Calculated properties

HfIr<sub>2</sub>NiSi<sub>4</sub> (Pm), biaxial ε<sub>∥</sub> = -1.6%, (010) plane | GGA-PBEsol | density of states within about 0.2 eV of the Fermi level: 0.497 states/eV per atom
VPd<sub>3</sub>Ni<sub>2</sub>SiGe<sub>2</sub> (Pm), biaxial ε<sub>∥</sub> = -2.4%, (001) plane | revPBE | density of states within about 0.2 eV of the Fermi level: 0.602 states/eV per atom | spin polarisation near the Fermi level: -11.99 % | largest spin moment on one atom: 1.236 μB
Na<sub>6</sub>ZnCd<sub>2</sub> (C2/m) | GGA-PBEsol | density of states within about 0.2 eV of the Fermi level: 0.485 states/eV per atom
A15 Ta<sub>3</sub>Au (Pm-3n) | r2SCAN meta-GGA | density of states within about 0.2 eV of the Fermi level: 1.348 states/eV per atom